Simulation summary

r2SCAN on a learned potential's paths gives La vacancy (V_La) diffusion in LaLuO3 (lanthanum lutetium oxide) (#62) (ion charge: 3, path: the easiest that leads in all three directions) a migration barrier in all three directions of 3.29 eV.
r2SCAN on a learned potential's paths predicts that Si vacancy (V_Si) diffusion in tetragonal yttrium disilicide (path: the easiest that leads in all three directions) has a migration barrier in all three directions of 0.13 eV.
r2SCAN on a learned potential's paths predicts that In vacancy (V_In) diffusion in w-indium nitride (ion charge: 3, path: the easiest that leads in all three directions) has a migration barrier in all three directions of 1.63 eV.
r2SCAN on a learned potential's paths gives B vacancy (V_B) diffusion in AlB2 (aluminum diboride) (#191) (path: the easiest that leads in all three directions) a migration barrier in all three directions of 4.61 eV.
r2SCAN on a learned potential's paths gives Zn vacancy (v_Zn) diffusion in V4Zn5 (#139) (path: the easiest that leads in all three directions) a migration barrier in all three directions of 0.53 eV.
r2SCAN on a learned potential's paths predicts that O migration by the vacancy mechanism in Y6MoO12 (R-3) (charge: -2, path: the easiest that leads in all three directions) (remark: The barrier in all three directions came out 0.07 eV below that of the easiest path, which can't be so. The two calculations differ in their size corrections or in the hops that they took to DFT, and both are that unsure) has a migration barrier in all three directions of 0.76 eV.
r2SCAN on a learned potential's paths predicts that S vacancy (v_S) diffusion in V5S4 (#87) (path: the easiest that leads in all three directions) has a migration barrier in all three directions of 3.38 eV.
r2SCAN on a learned potential's paths predicts that Li migration by the vacancy mechanism in β-Li3TaO4 (C2/c) (charge: 1, path: the easiest that leads in all three directions) has a migration barrier in all three directions of 0.50 eV.
r2SCAN on a learned potential's paths predicts that Y vacancy (V_Y) diffusion in Y3GaO6 (#36) (ion charge: 3, path: the easiest that leads in all three directions) has a migration barrier in all three directions of 3.18 eV.
r2SCAN on a learned potential's paths predicts that Ba migration by the vacancy mechanism in BaSnSi3O9 (P-6c2) (charge: 2, path: the easiest that leads in all three directions) has a migration barrier in all three directions of 3.23 eV.
r2SCAN+U on a learned potential's paths predicts that La vacancy (V_La) diffusion in orthorhombic lanthanum titanium trioxide (#62) (ion charge: 3, path: the easiest that leads in all three directions) has a migration barrier in all three directions of 2.81 eV.
r2SCAN on a learned potential's paths gives Zr vacancy (V_Zr) diffusion in hexagonal close-packed zirconium (path: the easiest that leads in all three directions) a migration barrier in all three directions of 0.79 eV.
r2SCAN on a learned potential's paths predicts that diffusion of interstitial Pb in PbSeO3 (lead selenite) (#11) (ion charge: 2, path: the easiest that leads in all three directions) has a migration barrier in all three directions of 1.24 eV.
r2SCAN+rVV10 on a learned potential's paths predicts that Mg migration by the interstitial mechanism in wurtzite MgTe (P63mc) (charge: 2, path: the easiest that leads in all three directions) has a migration barrier in all three directions of 0.70 eV.
r2SCAN on a learned potential's paths predicts that diffusion of interstitial Ca in CaIrO3 (calcium iridate) (#63) (path: the easiest that leads in all three directions) has a migration barrier in all three directions of 2.06 eV.
r2SCAN on a learned potential's paths gives diffusion of interstitial Ca in CaV2O6 (calcium metavanadate) (#12) (ion charge: 2, path: the easiest that leads in all three directions) a migration barrier in all three directions of 0.97 eV.
r2SCAN on a learned potential's paths gives Al migration by the vacancy mechanism in TiMoAl6 (P4/mmm) (path: the easiest that leads in all three directions) a migration barrier in all three directions of 2.21 eV.
r2SCAN on a learned potential's paths predicts that diffusion of interstitial In in SmMgIn (#189) (path: the easiest that leads in all three directions) has a migration barrier in all three directions of 1.15 eV.
r2SCAN on a learned potential's paths predicts that Fe vacancy (V_Fe) diffusion in orthorhombic triiron boride (path: the easiest that leads in all three directions) has a migration barrier in all three directions of 1.24 eV.
r2SCAN+rVV10 on a learned potential's paths gives diffusion of interstitial As in Sr5Sn2As6 (#55) (path: the easiest that leads in all three directions) a migration barrier in all three directions of 1.54 eV.
r2SCAN on a learned potential's paths predicts that W migration by the interstitial mechanism in W (Im-3m) (path: the easiest that leads in all three directions) has a migration barrier in all three directions of 0.22 eV.
r2SCAN+U+rVV10 on a learned potential's paths predicts that Cl vacancy (V_Cl) diffusion in Cs2NaCoCl6 (#71) (ion charge: -1, path: the easiest that leads in all three directions) has a migration barrier in all three directions of 0.77 eV.
r2SCAN on a learned potential's paths gives Ba migration by the vacancy mechanism in Ba5Si8O21 (C2/c) (charge: 2, path: the easiest that leads in all three directions) a migration barrier in all three directions of 2.57 eV.
r2SCAN on a learned potential's paths predicts that diffusion of interstitial Ca in Ca3Al2Ge2 (#71) (path: the easiest that leads in all three directions) has a migration barrier in all three directions of 0.75 eV.